PBEsol run on Ca3AsF3 (space group Pm-3m) finished: shear modulus (Hill average) = 32.58 GPa, Young's modulus (Hill average) = 79.46 GPa, elastic constant C11 = 109.8 GPa, elastic constant C12 = 15.93 GPa, elastic constant C44 = 25.42 GPa
MACE-MPA-0 (machine-learned potential) run on In2GaAlO6 (space group P-6m2) finished: shear modulus (Hill average) = 77.39 GPa, Young's modulus (Hill average) = 201.2 GPa, elastic constant C11 = 255.0 GPa, elastic constant C12 = 135.4 GPa, elastic constant C13 = 114.9 GPa, elastic constant C33 = 269.1 GPa
PET-MAD-S 1.6 (machine-learned potential) run on GaAlSb2 (space group P-4m2) finished: shear modulus (Hill average) = 26.90 GPa, Young's modulus (Hill average) = 68.43 GPa, elastic constant C11 = 91.43 GPa, elastic constant C12 = 20.31 GPa, elastic constant C13 = 38.02 GPa, elastic constant C33 = 73.98 GPa
PBE+D3(BJ) run on Sc2F3Br3 (space group R3) finished: shear modulus (Hill average) = 7.94 GPa, Young's modulus (Hill average) = 21.22 GPa, elastic constant C11 = 74.05 GPa, elastic constant C12 = 34.62 GPa, elastic constant C13 = 4.36 GPa